| compound | symmetry | case | functional | remark | result |
|---|---|---|---|---|---|
| monoclinic hafnium dioxide | No. 14 | interstitial Li atom next to Hf-site Ti, charge -1, spin 1, about C1 symmetry, nucleus: O with 2 Hf at 2.00 to 2.08 Å, 1 Li at 2.07 Å and 1 Ti at 2.19 Å, 2.19 Å from the atom with the most spin | hybrid DFT (HSE06) | - | PAW-sphere p spin population of the atom 0.001 electrons |
| hydroxylated α-cristobalite SiO2(101) surface with a single-silanol density of 4.9 OH/nm² | - | etch step (*NH)2(*O)SiF + HF(g) + NH3(g) → (*NH)(*O)SiF2···*NH2 + NH3(g) (HF adding across the Si-N back bond, with NH3 as the proton's relay; NH in place of two of the site's O neighbours), cell area 1.63 nm² | transition-state theory on RPBE//r2SCAN+rVV10 | r2SCAN+rVV10 missed its lab check on barriers; a higher saddle may lie on the way; the products lie above the transition state; the saddle covers only a later part of the step; this method's largest rise lies between other states | log10 of the first-order rate constant in s⁻¹ for reaction of the adsorbed reactant at 25 °C 2.3; log10 of the first-order rate constant in s⁻¹ for reaction of the adsorbed reactant at 250 °C 6.8; log10 of the first-order rate constant in s⁻¹ for reaction of the adsorbed reactant at 600 °C 9.2 |
| alpha-aluminium oxide | No. 167 | O self-interstitial next to Al-site Ga, charge -1, spin 1/2, about C1 symmetry, nucleus: O with 3 Al at 1.85 to 1.98 Å and 1 O at 1.86 Å, part of the defect and with the most spin | r2SCAN on HSE06 geometries | this charge is never the stable one; in a test radical the isotropic part was over 25% off the all-electron value | ¹⁷O isotropic hyperfine coupling constant -84.5 MHz; electron–nuclear dipolar coupling constant T for ¹⁷O (A∥ = A_iso + 2T) -85.2 MHz |
| surface reaction CH3OH(ads) → CH3(ads) + OH(ads) on CO-covered Ru(10-15) (8.9 CO per nm²) | - | A = 1.35 nm² | rev-vdW-DF2 | not checked against measurements; the layer rearranges into a higher form than its reference, and a lower one may exist; the search may have missed a lower arrangement of the layer | surface reaction energy ΔE, each adsorbate in its own cell -0.51 eV |
| a-GaZnO (Ga:Zn = 2:1) | - | Zn atom (bonded to 4 O; 3.13 Å from the defect) at interstitial H (charge +1; as a hydroxyl; nearest metals Ga at 2.4 Å, Ga at 2.4 Å, Ga at 2.6 Å, Ga at 2.9 Å and Ga at 2.9 Å) | HSE06 on r2SCAN geometries | such values missed their lab check; a learned potential made the glass; includes a lasting rearrangement of the glass | ⁶⁷Zn C_Q -37.3 MHz |
| monoclinic gallia | - | Ga-site Nb, charge +1, spin 1/2, on the Ga site with 6 O at a mean 2.00 Å, about Cs symmetry, nucleus: O with 3 Ga at 1.88 to 2.08 Å and 1 Nb at 2.14 Å, 2.14 Å from the atom with the most spin, mean of 2 alike | PBEsol on HSE06 geometries | - | ¹⁷O isotropic hyperfine coupling constant -4.03 MHz; electron–nuclear dipolar coupling constant T for ¹⁷O (A∥ = A_iso + 2T) -2.12 MHz; ¹⁷O nuclear quadrupole coupling e²Qq/h -2.48 MHz; net spin within the atom's Voronoi cell 0.033 electrons |
| a-InGaZnO4 (cooling rate 270 K/ps) | - | O atom (neighbours Zn at 1.99 Å (which has 5 O), In at 2.15 Å (6 O), In at 2.18 Å (5 O), Zn at 2.50 Å (5 O)), pristine structure from quench run 2, 1 eV line broadening, absolute energy scale set by the measured peak of ZnO | r2SCAN with a full core hole | not checked against measurements; a learned potential made the glass | X-ray absorption cross-section σ at O K-edge peak 1 of 4 1.01 Mb; σ_abs at O K-edge peak 2 of 4 0.81 Mb; O K-edge XANES peak cross-section (peak 3 of 4) 0.50 Mb; O K-edge NEXAFS peak height (absolute cross section, 4th of 4 peaks) 0.36 Mb |
| adsorbed SiCl4 on NiSi(111) (mixed Ni/Si termination, Cl precoverage 6.9 nm⁻²) | - | A = 1.16 nm² | optB88-vdW//rev-vdW-DF2 | the same calculation in rev-vdW-DF2 missed its lab check on clean surfaces | adsorbate binding energy (negative = attractive) -0.52 eV; adsorption energy difference from the bare surface (positive if weaker) 0.00 eV |
| bare (111) surface of cubic bixbyite In2O3 | - | Ta atom (in Cl4Ta; bonded to 4 Cl, and to 2 O of the surface) of reacted TaCl5 (split into Cl4Ta (on In and O) and Cl (on In)), surface coverage 0.56 nm⁻² | r2SCAN+rVV10 | other products may be lower | Ta-Cl bond length (min) 2.30 Å; largest bonded Ta–Cl distance 2.85 Å; minimum adsorbate–substrate bond length d(Ta–O) 1.77 Å; maximum Ta–O bond distance to the substrate 2.05 Å; vertical offset Δz from the highest non-H atom of the pre-adsorption surface 1.5 Å |
| amorphous Si4O5N2 network | - | reaction Si-N + HCl → Si-Cl + H-N of one molecule with one Si-N bond, for one 1.62 Å Si–N bond chosen for its low-energy transition state, attacked Si coordinated by 4 N, leaving N by 2 Si, Si–N–Si angle 142° | rev-vdW-DF2 on r2SCAN+rVV10 geometries | barely checked against measurements; a learned potential made the glass; probably about 0.2 eV too low, to judge by coupled cluster on molecules; the attacked bond doesn't fully break | barrier height ΔE‡ relative to the infinitely separated molecule and glass -0.34 eV |
| reaction (CH3)2NNH2* → N(CH3)2* + NH2* on Mo(110) precovered with 4.5 N(CH3)2 per nm² | - | A = 1.12 nm² | r2SCAN+rVV10//rev-vdW-DF2 | the same calculation in rev-vdW-DF2 missed its lab check on clean surfaces' barriers; the layer rearranges into a higher form than its reference, and a lower one may exist; only an estimate, as no saddle converged | reaction barrier measured from the adsorbed reactant 0.70 eV; ΔETS relative to the clean surface (gas-phase reference for both) 1.63 eV |
| GaP (gallium monophosphide) | No. 216 | zinc interstitial at the P-core 30-degree Shockley partial, Burgers vector 1/6⟨112⟩, line along ⟨110⟩, glide plane (111), core structure: glide set, with its core atoms paired along the line, one defect per 15.4 Å of line | DFT (r2SCAN) | this method missed its lab check in Si | defect–dislocation interaction energy at EF = Eg/2 above the VBM, attraction counted as positive, charge 0 at the core and +2 in bulk 2.75 eV; dislocation binding energy of the defect with charge 0, positive if attractive 2.81 eV |